Computed values

gaseous Al(CF3)3, name: tris(trifluoromethyl)aluminium
functional: binary-encounter-Bethe (BEB) theory on G0W0 levels//ωB97X-D3(BJ)
remark: not checked against measurements
total electron-impact ionization cross section at 15 eV: 0.272 Å²
total electron-impact ionization cross section at 20 eV: 2.06 Å²
total electron-impact ionization cross section at 30 eV: 7.20 Å²
total electron-impact ionization cross section at 50 eV: 13.1 Å²
total electron-impact ionization cross section at 70 eV: 15.7 Å²
total electron-impact ionization cross section at 100 eV: 16.9 Å²

gaseous GaMeF2, name: difluoro(methyl)gallium
functional: binary-encounter-Bethe (BEB) theory on G0W0 levels//ωB97X-D3(BJ)
remark: not checked against measurements
total electron-impact ionization cross section at 15 eV: 0.226 Å²
total electron-impact ionization cross section at 20 eV: 1.73 Å²
total electron-impact ionization cross section at 30 eV: 4.20 Å²
total electron-impact ionization cross section at 50 eV: 6.77 Å²
total electron-impact ionization cross section at 70 eV: 7.73 Å²
total electron-impact ionization cross section at 100 eV: 8.06 Å²

gaseous CrOF3, name: trifluorooxochromium
functional: binary-encounter-Bethe (BEB) theory on G0W0 levels//ωB97X-D3(BJ)
remark: not checked against measurements
total electron-impact ionization cross section at 15 eV: 0.0582 Å²
total electron-impact ionization cross section at 20 eV: 1.17 Å²
total electron-impact ionization cross section at 30 eV: 3.58 Å²
total electron-impact ionization cross section at 50 eV: 6.21 Å²
total electron-impact ionization cross section at 70 eV: 7.36 Å²
total electron-impact ionization cross section at 100 eV: 7.97 Å²

gaseous AlF3(C2H4), name: (ethylene)trifluoroaluminium
functional: binary-encounter-Bethe (BEB) theory on G0W0 levels//ωB97X-D3(BJ)
remark: not checked against measurements
total electron-impact ionization cross section at 15 eV: 0.178 Å²
total electron-impact ionization cross section at 20 eV: 1.97 Å²
total electron-impact ionization cross section at 30 eV: 5.40 Å²
total electron-impact ionization cross section at 50 eV: 8.87 Å²
total electron-impact ionization cross section at 70 eV: 10.1 Å²
total electron-impact ionization cross section at 100 eV: 10.5 Å²